First-principles data

According to DFT (LDA), the (11-20) Au3BaSi surface (space group R3m, No. 160) (13.5 Å film) has a computed band gap of 0.00 eV.
At the PET-MAD-S 1.6 (machine-learned potential) level, WNbHfC3 (space group P3m1, No. 156) shows a lowest zone-centre optic mode frequency (negative when imaginary) of 92.94 cm-1.
According to HISS, the (001) surface of Sc3Hf2N4 (space group C2/m) (13.4 Å film) has a work function φ of 3.76 eV.
At the DFT-r2SCAN level, ZnAgNi2F8 (space group Cmmm, No. 65) (remark: not the ground state) shows a maximum atom-resolved spin moment of 1.702 μB.